DFT results

Formula  Symmetry  Case  Theory  Result  experiment
TiWAl4  Amm2  Hf substituting for Ti, 25% Hf  DFT-PBE  lattice constant a 4.076 Å; lattice constant b 3.875 Å; lattice constant c 12.00 Å; mean distance from the doped site to its 12 nearest neighbours 2.875 Å; change in volume per atom 1.559 %  -
rhombohedral InF$_{3}$  #167  substitutional Sn impurity at the In site, 1 in 8  DFT (r2SCAN)  lattice constant a 5.268 Å; lattice constant c 14.77 Å; mean distance from the doped site to its 6 nearest neighbours 2.082 Å; change in volume per atom 1.230 %  -
PtPdSi2  P21/m  -  DFT-PBE  lattice constant a 5.628 Å; lattice constant b 3.574 Å; lattice constant c 6.075 Å; density 9.721 g/cm³; mean distance to the nearest neighbour 2.449 Å; β of the conventional cell 90.15 °  -
trigonal Ga$_{3}$InTe$_{2}$Se$_{2}$  #156  -  PBE+D3(BJ)  lattice constant a 4.006 Å; lattice constant c 16.21 Å  -
EuGaAl2As  P3m1  Si substituting for Al (7-fold site), 1 in 12  DFT-PBEsol  lattice constant a 4.229 Å; lattice constant c 6.928 Å; mean distance from the doped site to its 7 nearest neighbours 2.792 Å; change in volume per atom -0.565 %  -
orthorhombic Co$_{2}$FeO$_{4}$  #74  substitutional Mn impurity at the Co site (4-fold site), 12.5% Mn  DFT (r2SCAN)  lattice constant a 5.807 Å; lattice constant b 5.884 Å; lattice constant c 8.284 Å; mean distance from the doped site to its 4 nearest neighbours 2.000 Å; change in volume per atom 1.115 %  -
monoclinic SnSSe  #8  substitutional Sb impurity at the Se site (site 1 of 3), 1 in 9  PBE+D3(BJ)  lattice constant a 13.38 Å; lattice constant b 3.769 Å; lattice constant c 8.674 Å; mean distance from the doped site to its 3 nearest neighbours 2.930 Å; change in volume per atom -0.672 %  -
orthorhombic Zn$_{2}$SSe  #31  substitutional Br impurity at the S site, 1 in 8  DFT-PBEsol  lattice constant a 3.928 Å; lattice constant b 6.777 Å; lattice constant c 6.440 Å; mean distance from the doped site to its 4 nearest neighbours 2.654 Å; change in volume per atom 3.364 %  -
famatinite-type Cu$_{3}$AsSe$_{4}$  -  substitutional Ge impurity at the As site, 1 in 4  DFT-PBE  lattice constant a 5.623 Å; lattice constant c 11.20 Å; mean distance from the doped site to its 4 nearest neighbours 2.453 Å; change in volume per atom -0.526 %  -
rhombohedral ZnGaInO$_{4}$  #160  substitutional Hg impurity at the Ga site, 1 in 4  DFT-PBEsol  lattice constant a 3.373 Å; mean distance from the doped site to its 5 nearest neighbours 2.141 Å; change in volume per atom 3.442 %  -
orthorhombic CdSe  #36  substitutional As impurity at the Se site, under -0.8% of biaxial strain in the (11-20) plane, 12.5% As  DFT-PBEsol  lattice constant a 4.316 Å; lattice constant b 7.402 Å; lattice constant c 6.975 Å; mean distance from the doped site to its 4 nearest neighbours 2.574 Å; change in volume per atom -0.429 %  -
monoclinic Hf$_{3}$CN$_{2}$  #11  -  DFT (r2SCAN)  lattice constant a 5.584 Å; lattice constant b 3.221 Å; lattice constant c 7.881 Å; density 13.48 g/cm³; mean distance to the nearest neighbour 2.253 Å; β of the conventional cell 90.03 °  -
3R-WS2  R3m  P substituting for S (site 1 of 2), 1 in 24  r²SCAN+D3(BJ)  lattice constant a 3.180 Å; lattice constant c 18.30 Å; mean distance from the doped site to its 3 nearest neighbours 2.424 Å; change in volume per atom -0.858 %  -
cubic ScB$_{12}$  #225  -  DFT-PBEsol  lattice constant a 7.370 Å; density 2.899 g/cm³; mean distance to the nearest neighbour 1.765 Å; shortest distance between two atoms 1.684 Å  a = 7.422 Å (UB12 type, X-ray powder diffraction), density 2.836 g/cm³ (cubic, X-ray density)
SrTiO3  P4/mmm  P substituting for O (site 2 of 2), under +1% of biaxial strain in the (001) plane, 1 in 18  DFT-PBEsol  lattice constant a 3.935 Å; lattice constant c 4.061 Å; mean distance from the doped site to its 2 nearest neighbours 2.330 Å; change in volume per atom 4.838 %  -
hexagonal AlMoTiC  #187  -  DFT (LDA)  lattice constant a 2.989 Å; lattice constant c 13.37 Å  -
wurtzite ZnO  -  -  DFT-PBE  lattice constant a 3.287 Å; lattice constant c 5.306 Å; density 5.444 g/cm³; mean distance to the nearest neighbour 2.003 Å; shortest distance between two atoms 2.003 Å  a = 3.249, c = 5.206 Å, density 5.61 g/cm³ (bulk)
Ba2TiSnO6  P4/mmm  -  DFT (r2SCAN)  lattice constant a 4.075 Å; lattice constant c 8.114 Å; density 6.622 g/cm³; mean distance to the nearest neighbour 2.172 Å; mean distance from Ti to its 6 nearest neighbours 2.010 Å  -
cubic NiSi$_{2}$  #225  substitutional As impurity at the Si site, 1 in 16  DFT-PBE  lattice constant a 5.478 Å; mean distance from the doped site to its 4 nearest neighbours 2.428 Å; change in volume per atom 1.857 %  -
L10 FeNi  -  -  DFT-PBEsol  lattice constant a 2.467 Å; lattice constant c 3.533 Å; density 8.845 g/cm³; mean distance to the nearest neighbour 2.467 Å; shortest distance between two atoms 2.467 Å  a = 2.533, c = 3.582 Å (tetrataenite, X-ray diffraction); FeNi (tetrataenite, P4/mmm): density 8.275 g/cm³ (calculated from cell)
hexagonal TiCuK$_{2}$S$_{4}$  #187  substitutional Se impurity at the S site (next to 3 Cu), 1 in 16  DFT-PBEsol  lattice constant a 4.084 Å; lattice constant c 13.25 Å; mean distance from the doped site to its 3 nearest neighbours 2.467 Å; change in volume per atom 1.181 %  -
monoclinic Ge$_{4}$STe$_{3}$  #6  substitutional In impurity at the Ge site (site 3 of 4), under +4.5% of biaxial strain in the (010) plane ({11-20} on the underlying hexagonal axes), 12.5% In  rev-vdW-DF2  lattice constant a 4.498 Å; lattice constant b 4.040 Å; lattice constant c 12.44 Å; mean distance from the doped site to its nearest neighbour 2.734 Å; change in volume per atom -0.025 %  -
heazlewoodite (Ni$_{3}$S$_{2}$)  -  substitutional Cl impurity at the S site, under -3% of biaxial strain in the (0001) plane, 7.14% Cl  DFT-PBE  lattice constant a 5.551 Å; lattice constant c 7.359 Å; mean distance from the doped site to its 6 nearest neighbours 2.339 Å; change in volume per atom 0.629 %  -
monoclinic Zn$_{3}$Cd$_{4}$BeTe$_{8}$  #6  substitutional Ga impurity at the Zn site (site 1 of 3), 1 in 6  DFT (LDA)  lattice constant a 7.547 Å; lattice constant b 4.355 Å; lattice constant c 14.29 Å; mean distance from the doped site to its 4 nearest neighbours 2.727 Å; change in volume per atom 1.077 %  -
In  Im-3m  -  DFT-PBEsol  lattice constant a 3.710 Å; density 7.469 g/cm³; mean distance to the nearest neighbour 3.213 Å; mean distance from In to its 8 nearest neighbours 3.213 Å  In (face-centred tetragonal, I4/mmm): density 7.3 g/cm³ (293 K)
trigonal MoWSe$_{3}$Te  #156  substitutional Sb impurity at the Mo site, 1 in 4  r²SCAN+rVV10  lattice constant a 3.461 Å; lattice constant c 13.18 Å; mean distance from the doped site to its 6 nearest neighbours 2.687 Å; change in volume per atom 4.070 %  -
Li3PS4  Fmm2  under -0.75% of biaxial strain in the (110) plane (on the ordered crystal's own axes)  DFT-PBE  lattice constant a 7.837 Å; lattice constant b 7.992 Å; lattice constant c 10.12 Å  -
rhombohedral SnPbSSe  #160  substitutional N impurity at the S site, 25% N  DFT-PBE  lattice constant a 4.168 Å; lattice constant c 21.41 Å; mean distance from the doped site to its 6 nearest neighbours 2.818 Å; change in volume per atom -2.742 %  -
monoclinic SnGeSiN$_{4}$  #6  -  DFT (r2SCAN)  lattice constant a 8.132 Å; lattice constant b 3.120 Å; lattice constant c 8.201 Å  -
orthorhombic W$_{3}$Ta$_{2}$Ge$_{2}$Si$_{8}$  #42  substitutional Ga impurity at the Ge site, 16.7% Ga  DFT (r2SCAN)  lattice constant a 4.606 Å; lattice constant b 23.01 Å; lattice constant c 8.012 Å; mean distance from the doped site to its 10 nearest neighbours 2.672 Å; change in volume per atom 0.039 %  -
ferroelectric LiTaO3  R3c  -  DFT (LDA)  lattice constant a 5.076 Å; lattice constant c 13.66 Å; density 7.709 g/cm³; mean distance to the nearest neighbour 1.930 Å; shortest distance between two atoms 1.915 Å  a = 5.153, c = 13.755 Å (rhombohedral), density 7.454 g/cm³ (trigonal, 298 K, X-ray density)
monoclinic Ge$_{3}$Si$_{5}$C$_{5}$Sn$_{3}$  #6  -  DFT (r2SCAN)  lattice constant a 6.210 Å; lattice constant b 3.482 Å; lattice constant c 11.98 Å; β of the conventional cell 99.93 °  -